Crystal & System & Theory & Remark & Highest overall climb for the wall to pass the defect (easier direction) [eV] & Highest overall climb for the wall to pass the defect (harder direction) [eV] \\
\hline
N substituting for O at the 180° domain wall on (010) in ferroelectric orthorhombic (Pca2_1) HfO$_2$ & with the tetragonal pattern kept and the polar layers in register, at -2% biaxial strain across the polar axis, charge -1, defect at (0.25, 0.75, 0.25) of the non-polar parent's cell, 3-fold O site, one defect per 52 Å² of wall, wall moving with oxygen staying in its cation tetrahedron & r2SCAN+rVV10 & not checked against measurements; the wall slides freely from some places; uncorrected for its images' field, which can attract the wall & 0.517 & 0.518 \\
strontium replacing hafnium paired with a vacancy of oxygen at the 180-degree domain wall on (100) in polar orthorhombic (Pca21) Hf$_{0.5}$Zr$_{0.5}$O$_2$ & tetragonal pattern reversed, polar layers in register, cations ordered in planes alternating along c, charge 0, defect at (0, 0, 0) and (0.25, -0.25, 0.25) of the non-polar parent cell, 3-fold O site, one defect per 51 Å² of wall, wall moving with O crossing the cation plane & r2SCAN+rVV10 & not checked against measurements; the wall slides freely from some places; a well on the path isn't counted & 1.356 & 1.360 \\